Q: What does rev-vdW-DF2 give for Sc<sub>2</sub>Ge<sub>2</sub>S<sub>5</sub> (P-3m1)?
A: The m<sub>h</sub>* (harmonic average over directions) is 0.547 m_e.

Task: estimate the DFT (PBEsol) result for Ga<sub>2</sub>ScAlO<sub>6</sub> (P1) (+1.5% (100) biaxial strain, out-of-plane dimension fixed) (remark: doubtful).
Answer: m<sub>h</sub>* (harmonic average over directions) 3.437 m_e

Task: estimate the SCAN result for Sr<sub>2</sub>SnTiO<sub>6</sub> (P4/mmm) (remark: doubtful).
Answer: m<sub>h</sub>* (harmonic average over directions) 1.142 m_e

Task: estimate the MS2 result for MgCdW<sub>2</sub>O<sub>8</sub> (P2) (+2.4% strain applied along the [001] axis) (remark: doubtful).
Answer: m<sub>h</sub>* (harmonic average over directions) 1.808 m_e